{"formula": "quartz-type GeO2", "case": "Va_O, charge +1, spin 1/2, about C1 symmetry, nucleus: Ge with 4 O at 1.70 to 1.92 Å, part of the defect, 4.39 Å from the atom with the most spin", "xc": "r2SCAN on HSE06 geometries", "remark": "this charge is never the stable one; the isotropic part lacks core polarization", "isotropic ⁷³Ge hyperfine constant [MHz]": -0.26, "uniaxial part (A∥ − A_iso)/2 of the Ge-73 hyperfine tensor [MHz]": -0.04}
{"formula": "zinc-blende SiGe", "sg": "F-43m", "case": "interstitial B, an ordered alloy, charge 0, spin 1/2, about Cs symmetry, nucleus: Ge with 4 Si at 2.41 to 2.47 Å, 3.47 Å from the atom with the most spin", "xc": "r2SCAN on HSE06 geometries", "remark": "this charge is never the stable one; the isotropic part lacks core polarization", "isotropic ⁷³Ge hyperfine constant [MHz]": -23.3, "uniaxial part (A∥ − A_iso)/2 of the Ge-73 hyperfine tensor [MHz]": 0.86}
{"formula": "diamond-cubic Ge", "sg": "Fd-3m", "case": "vacancy of Ge next to a vacancy of Ge, at the measured lattice, charge -1, spin 1/2, about Cs symmetry, nucleus: Ge with 4 Ge at 2.45 to 2.50 Å, 2.5 Å from the atom with the most spin, mean of 2 alike, the lower in isotropic coupling's size of 2 such", "xc": "PBEsol on HSE06 geometries", "remark": "this charge is never the stable one; another electronic state than HSE06's; may be spin-contaminated; the isotropic part lacks core polarization", "isotropic ⁷³Ge hyperfine constant [MHz]": -1.46, "uniaxial part (A∥ − A_iso)/2 of the Ge-73 hyperfine tensor [MHz]": -0.51}